Simulation summary

* ZnO (zinc monoxide) in P6_3mc, #186, wurtzite-type, uniaxial tension along [2-1-10] superimposed on a constant 4 GPa hydrostatic pressure, other stresses relaxed, stress and strain excluding the hydrostatic preload: r2SCAN H(ε = 15%) − H(ε = 0) in tension 72.1 meV atom⁻¹, H(ε = 15.4%) − H(ε = 0) in tension 75.5 meV atom⁻¹, H(ε = 15.8%) − H(ε = 0) in tension 78.9 meV atom⁻¹, H(ε = 17.5%) − H(ε = 0) in tension 91.6 meV atom⁻¹